DFT results

With rev-vdW-DF2//r2SCAN+rVV10, we obtain for the etch step I2(g) → I (on its neighbour I) + I (on the site's own Ge), with the surface's Ge-I parted, which frees I2 (the first reaction of I2 near the Ge-Si back bond of (*Si)GeI3) on mono-H-terminated Si(111), one H per top-layer Si (lateral cell area of 1.15 nm²) (remark: r2SCAN+rVV10 missed its lab check on barriers; another bond may react more easily) an activation energy from the adsorbed state of 0.86 eV, a TS energy relative to separated reactants of 0.28 eV, a transition-state energy relative to the final state, E_TS − E_FS of 0.84 eV and a highest overall barrier between any state and a later state on the energy profile of 0.86 eV.

With ωB97M-V//r2SCAN+rVV10, we obtain for the reaction F* + BuSH → SBu* + HF (BuSH = butanethiol) on fluorine-functionalized amorphous SiO2 at a coverage of 4.1 F/nm² (lateral cell area: 1.45 nm²) (remark: r2SCAN+rVV10 missed its lab check on barriers; one patch of a glass that a learned potential made; the slab has a lower form) an activation barrier from the adsorbed state of 2.03 eV and a TS energy relative to separated reactants of 1.31 eV.

With r2SCAN+rVV10, we obtain for the reaction Ge (adatom) + Si (top layer) → Ge (top layer) + Si (adatom) (an adatom's exchange into the top layer) on 2×1 reconstruction of the clean Si(001) surface (2.36 nm² slab cell) (remark: not checked against measurements; a bare dimer is flat rather than buckled in some state; a structure isn't fully relaxed; its electronic state is in doubt; the path was followed in a higher electronic state) a reaction barrier of 0.90 eV and a reverse barrier height E_b,rev of 0.26 eV.

Calculations on the reaction N-H* + HfCp(NMe2)3 → N-Hf(C5H5)(NMe2)2* + HNMe2 (first ligand exchange) on β-Si3N4(0001) with 6.0 NH2 and 6.0 NH per nm² (1.50 nm² cell) with r2SCAN+rVV10 (remark: this method missed its lab check on barriers) yield an activation energy from the adsorbed state of 1.17 eV, a transition state energy with respect to the isolated reactants of 0.28 eV and a reverse activation energy from the adsorbed products of 0.27 eV.